Calculated properties

Mg3CdTe4 in P63/mmc was studied in r2SCAN+rVV10, where its density equals 5.44 g/cm³, its energy above competing phases equals 64 meV/atom and its cohesive energy equals 2.94 eV/atom.
Within SCAN, RhPd2Au3Be4 in Amm2 is found to have a volume of 12 Å³ per atom.